DFT results

orthorhombic MgCdZn2O4 [Amm2, No. 38]
functional: PET-OMAD-S (machine-learned potential)
frequency of the lowest Γ-point optical mode (negative values denote imaginary frequencies): 48.41 cm⁻¹
Tr(κ_L)/3 at 300 K: 7.333 W/(m K)
mean phonon thermal conductivity κ_ph at 300 K, excluding phonon-isotope scattering: 7.582 W/(m K)

rhombohedral RbSrCaO6I [R3, No. 146], at a pressure of 10 GPa
functional: r²SCAN+D4
frequency of the lowest Γ-point optical mode (negative values denote imaginary frequencies): 105.8 cm⁻¹
mean high-frequency relative permittivity: 3.179
directionally averaged long-wavelength refractive index: 1.783
n_e − n_o: -0.006

trigonal SnGe5Se5Te [P3m1, No. 156], at a pressure of 0.5 GPa
functional: GGA-PBEsol
frequency of the lowest Γ-point optical mode (negative values denote imaginary frequencies): 37.57 cm⁻¹

stannite Cu2ZnGeSe4 [I-42m], +5.4% shear strain between [001] and [100]
functional: GGA-PBEsol
frequency of the lowest Γ-point optical mode (negative values denote imaginary frequencies): 57.82 cm⁻¹

trigonal LaScCu2Ga2 [P-3m1, No. 164], at a pressure of 3 GPa
functional: PET-OMAD-S (machine-learned potential)
frequency of the lowest Γ-point optical mode (negative values denote imaginary frequencies): 77.00 cm⁻¹

tetragonal WGe [P4/nmm, No. 129]
functional: PET-MAD-S 1.6 (machine-learned potential)
frequency of the lowest Γ-point optical mode (negative values denote imaginary frequencies): 128.5 cm⁻¹

Ti4Pt4Ge3Si [Pmm2]
functional: PET-OMat-S (machine-learned potential)
frequency of the lowest Γ-point optical mode (negative values denote imaginary frequencies): 74.81 cm⁻¹
Tr(κ_L)/3 at 300 K: 18.92 W/(m K)
mean phonon thermal conductivity κ_ph at 300 K, excluding phonon-isotope scattering: 19.29 W/(m K)

rhombohedral Pb2SeTe [R-3m, No. 166]
functional: PET-OMat-S (machine-learned potential)
frequency of the lowest Γ-point optical mode (negative values denote imaginary frequencies): 11.65 cm⁻¹

orthorhombic TiNiGe [Pnma, No. 62], uniaxially strained by +2% along [010], zero transverse strain
functional: MACE-MPA-0 (machine-learned potential)
frequency of the lowest Γ-point optical mode (negative values denote imaginary frequencies): 83.11 cm⁻¹

trigonal TiMoSe3Te [P3m1, No. 156]
functional: rev-vdW-DF2
frequency of the lowest Γ-point optical mode (negative values denote imaginary frequencies): 23.39 cm⁻¹

rhombohedral BaSrTe2O8 [R-3, No. 148]
functional: GGA-PBEsol
frequency of the lowest Γ-point optical mode (negative values denote imaginary frequencies): -39.47 cm⁻¹
mean high-frequency relative permittivity: 3.417
directionally averaged long-wavelength refractive index: 1.848
n_e − n_o: -0.060

tetragonal BaRu2GeAs [I4mm, No. 107]
functional: PET-OMat-S (machine-learned potential)
frequency of the lowest Γ-point optical mode (negative values denote imaginary frequencies): 83.54 cm⁻¹

hexagonal Ca4N2ClI [P-6m2, No. 187]
functional: HSE
frequency of the lowest Γ-point optical mode (negative values denote imaginary frequencies): 59.85 cm⁻¹

tetragonal MgCu2HfTe4 [I-42m, No. 121], -3% (001) biaxial strain
functional: r²SCAN
frequency of the lowest Γ-point optical mode (negative values denote imaginary frequencies): 43.14 cm⁻¹

CaAuAlSi2 [I-4m2]
functional: HSE
frequency of the lowest Γ-point optical mode (negative values denote imaginary frequencies): -134.2 cm⁻¹

BaSn3O4 [P-62c]
functional: GGA-PBEsol
frequency of the lowest Γ-point optical mode (negative values denote imaginary frequencies): 56.53 cm⁻¹
mean high-frequency relative permittivity: 6.406
directionally averaged long-wavelength refractive index: 2.531